Relaxed structures from a DFT study of C2H6 adsorbed on bare In0.5Ga0.5As(110)

They can include metastable forms and reference structures, such as a clean host or a free molecule. Learned potentials proposed many of the starting structures, and made any amorphous part.

A slab (As30C2Ga15H6In15), relaxed in r2SCAN+rVV10 with the first 24 atoms held:
68
Lattice="10.1604 0 0 -0.0606 14.3474 0 0 0 30" pbc="T T F"
As 9.29 2.441 5
As 2.495 7.223 5.001
As 5.863 12.005 5.002
As 2.868 0.101 5.187
As 6.235 4.884 5.186
As 9.6 9.665 5.185
In 0.324 0.246 5.726
In 3.692 5.027 5.726
In 7.057 9.808 5.729
Ga 7.025 2.679 5.833
Ga 0.23 7.46 5.834
Ga 3.598 12.243 5.835
As 5.894 1.146 7.337
In 0.028 3.471 7.277
As 9.26 5.927 7.338
In 3.393 8.253 7.279
As 2.467 10.711 7.339
In 6.761 13.036 7.279
Ga 3.418 1.101 7.382
Ga 6.785 5.884 7.382
Ga -0.008 10.668 7.379
As 2.648 3.445 7.492
As 6.013 8.226 7.495
As 9.381 13.01 7.493
As 5.928 4.765 9.437
As 9.292 9.551 9.435
As 2.5 14.334 9.438
In 6.849 2.307 9.485
As 9.474 2.273 9.533
Ga 3.443 4.688 9.485
In 0.052 7.094 9.484
As 2.677 7.053 9.534
Ga 6.808 9.472 9.486
As 6.045 11.838 9.536
In 3.42 11.876 9.485
Ga 0.015 14.255 9.486
As 2.538 3.521 11.477
As 5.903 8.302 11.477
As 9.273 13.093 11.479
As 6.076 1.02 11.634
Ga 0.073 3.458 11.589
As 9.441 5.804 11.631
Ga 3.438 8.238 11.589
As 2.638 10.579 11.626
Ga 6.808 13.023 11.591
In 3.45 1.065 11.694
In 6.814 5.845 11.692
In 0.013 10.635 11.69
Ga 7.133 2.6 13.143
Ga 0.335 7.387 13.137
Ga 3.69 12.162 13.129
In 3.672 5.041 13.243
In 7.037 9.821 13.242
In 0.294 0.246 13.276
As 9.479 2.608 13.78
As 2.679 7.387 13.784
As 6.03 12.159 13.777
As 6.142 4.653 13.969
As 9.508 9.44 13.969
As 2.719 14.218 13.962
H 8.807 13.203 14.834
C 9.059 13.356 15.893
H 10.075 13.757 15.975
H 8.111 0.917 16.12
H 9.078 12.356 16.332
H 7.032 13.863 16.454
C 8.04 14.265 16.561
H 8.313 0.027 17.626

A slab (As30C2Ga15H6In15), relaxed in r2SCAN+rVV10 with the first 24 atoms held:
68
Lattice="10.1604 0 0 -0.0606 14.3474 0 0 0 30" pbc="T T F"
As 9.29 2.441 5
As 2.495 7.223 5.001
As 5.863 12.005 5.002
As 2.868 0.101 5.187
As 6.235 4.884 5.186
As 9.6 9.665 5.185
In 0.324 0.246 5.726
In 3.692 5.027 5.726
In 7.057 9.808 5.729
Ga 7.025 2.679 5.833
Ga 0.23 7.46 5.834
Ga 3.598 12.243 5.835
As 5.894 1.146 7.337
In 0.028 3.471 7.277
As 9.26 5.927 7.338
In 3.393 8.253 7.279
As 2.467 10.711 7.339
In 6.761 13.036 7.279
Ga 3.418 1.101 7.382
Ga 6.785 5.884 7.382
Ga -0.008 10.668 7.379
As 2.648 3.445 7.492
As 6.013 8.226 7.495
As 9.381 13.01 7.493
As 5.927 4.768 9.437
As 9.294 9.55 9.435
As 2.499 14.332 9.437
In 6.847 2.309 9.485
As 9.472 2.274 9.535
Ga 3.442 4.689 9.485
In 0.056 7.092 9.484
As 2.68 7.054 9.535
Ga 6.809 9.472 9.487
As 6.045 11.837 9.535
In 3.42 11.875 9.485
Ga 0.014 14.256 9.485
As 2.541 3.527 11.477
As 5.903 8.304 11.479
As 9.269 13.089 11.478
As 6.07 1.019 11.633
Ga 0.077 3.46 11.591
As 9.443 5.804 11.631
Ga 3.438 8.236 11.594
As 2.644 10.58 11.627
Ga 6.804 13.023 11.59
In 3.444 1.068 11.69
In 6.817 5.849 11.691
In 0.019 10.631 11.691
Ga 7.125 2.606 13.135
Ga 0.339 7.385 13.138
Ga 3.702 12.159 13.131
In 0.303 0.262 13.243
In 7.039 9.823 13.243
In 3.66 5.023 13.277
As 9.467 2.605 13.784
As 2.681 7.385 13.786
As 6.044 12.167 13.784
As 6.148 4.662 13.962
As 9.51 9.438 13.967
As 2.712 14.209 13.963
H 2.741 2.966 14.807
C 2.703 3.36 15.831
H 2.772 4.455 15.807
H 1.702 3.124 16.2
H 4.791 2.999 16.298
H 3.715 1.666 16.712
C 3.801 2.752 16.688
H 3.748 3.122 17.713

A slab (As30C2Ga15H6In15), relaxed in r2SCAN+rVV10 with the first 24 atoms held:
68
Lattice="10.1604 0 0 -0.0606 14.3474 0 0 0 30" pbc="T T F"
As 9.29 2.441 5
As 2.495 7.223 5.001
As 5.863 12.005 5.002
As 2.868 0.101 5.187
As 6.235 4.884 5.186
As 9.6 9.665 5.185
In 0.324 0.246 5.726
In 3.692 5.027 5.726
In 7.057 9.808 5.729
Ga 7.025 2.679 5.833
Ga 0.23 7.46 5.834
Ga 3.598 12.243 5.835
As 5.894 1.146 7.337
In 0.028 3.471 7.277
As 9.26 5.927 7.338
In 3.393 8.253 7.279
As 2.467 10.711 7.339
In 6.761 13.036 7.279
Ga 3.418 1.101 7.382
Ga 6.785 5.884 7.382
Ga -0.008 10.668 7.379
As 2.648 3.445 7.492
As 6.013 8.226 7.495
As 9.381 13.01 7.493
As 5.929 4.768 9.438
As 9.294 9.55 9.435
As 2.5 14.333 9.439
In 6.847 2.309 9.484
As 9.473 2.272 9.534
Ga 3.444 4.689 9.484
In 0.056 7.092 9.483
As 2.68 7.053 9.535
Ga 6.809 9.471 9.487
As 6.046 11.836 9.535
In 3.421 11.876 9.485
Ga 0.016 14.255 9.485
As 2.542 3.526 11.474
As 5.904 8.302 11.479
As 9.273 13.09 11.481
As 6.071 1.017 11.631
Ga 0.078 3.46 11.587
As 9.444 5.803 11.631
Ga 3.439 8.235 11.594
As 2.645 10.579 11.628
Ga 6.807 13.022 11.59
In 3.446 1.069 11.694
In 6.818 5.847 11.694
In 0.02 10.632 11.691
Ga 7.126 2.605 13.131
Ga 0.339 7.385 13.138
Ga 3.703 12.159 13.132
In 0.307 0.262 13.248
In 7.04 9.822 13.242
In 3.662 5.024 13.271
As 9.467 2.606 13.781
As 2.68 7.384 13.786
As 6.046 12.166 13.784
As 6.147 4.656 13.963
As 9.511 9.438 13.967
As 2.718 14.21 13.967
H 2.292 3.185 14.781
H 3.717 2.846 15.768
C 2.731 3.315 15.779
H 2.87 4.385 15.97
H 1.691 1.623 16.64
C 1.817 2.692 16.825
H 0.829 3.154 16.81
H 2.235 2.812 17.826

A slab (As30C2Ga15H6In15), relaxed in r2SCAN+rVV10 with the first 24 atoms held:
68
Lattice="10.1604 0 0 -0.0606 14.3474 0 0 0 30" pbc="T T F"
As 9.29 2.441 5
As 2.495 7.223 5.001
As 5.863 12.005 5.002
As 2.868 0.101 5.187
As 6.235 4.884 5.186
As 9.6 9.665 5.185
In 0.324 0.246 5.726
In 3.692 5.027 5.726
In 7.057 9.808 5.729
Ga 7.025 2.679 5.833
Ga 0.23 7.46 5.834
Ga 3.598 12.243 5.835
As 5.894 1.146 7.337
In 0.028 3.471 7.277
As 9.26 5.927 7.338
In 3.393 8.253 7.279
As 2.467 10.711 7.339
In 6.761 13.036 7.279
Ga 3.418 1.101 7.382
Ga 6.785 5.884 7.382
Ga -0.008 10.668 7.379
As 2.648 3.445 7.492
As 6.013 8.226 7.495
As 9.381 13.01 7.493
As 5.928 4.768 9.438
As 9.294 9.55 9.435
As 2.499 14.332 9.437
In 6.846 2.31 9.484
As 9.472 2.272 9.534
Ga 3.443 4.688 9.485
In 0.056 7.092 9.484
As 2.68 7.054 9.536
Ga 6.809 9.47 9.487
As 6.046 11.836 9.535
In 3.421 11.874 9.485
Ga 0.015 14.255 9.485
As 2.54 3.525 11.476
As 5.904 8.302 11.479
As 9.272 13.088 11.479
As 6.069 1.016 11.629
Ga 0.076 3.459 11.587
As 9.443 5.803 11.631
Ga 3.438 8.235 11.595
As 2.646 10.58 11.629
Ga 6.806 13.022 11.59
In 3.443 1.067 11.691
In 6.818 5.847 11.693
In 0.02 10.631 11.691
Ga 7.122 2.602 13.131
Ga 0.34 7.384 13.138
Ga 3.704 12.16 13.133
In 0.306 0.261 13.245
In 7.04 9.822 13.242
In 3.659 5.024 13.271
As 9.464 2.604 13.778
As 2.681 7.383 13.787
As 6.046 12.167 13.784
As 6.145 4.655 13.961
As 9.51 9.437 13.966
As 2.716 14.211 13.967
H 2.846 2.927 14.911
H 1.805 4.247 15.492
C 2.542 3.498 15.797
H 3.422 4.018 16.185
H 1.069 2.049 16.448
C 1.955 2.552 16.838
H 2.678 1.788 17.122
H 1.661 3.096 17.737
